Simulation summary

Compound; Method; Remark; Schottky barrier height for holes [eV]
crystalline TiZrN2/ZrO2 interface, interfacial oxygen 2 nm⁻²; r²SCAN with HSE06 band edges; "a learned potential made the glass; doubtful"; 3.751